According to r²SCAN+rVV10, wurtzite AlN with Ca on 16.7% of the cation sites and Ge on 16.7% of the cation sites (stress-free, one quasi-random Al32Ca8Ge8N48 cell, single domain) (remark: not checked against measurements) has a C11 of 303 GPa, a C12 of 126 GPa, a C13 of 101 GPa, a C33 of 294 GPa and a C44 of 87 GPa.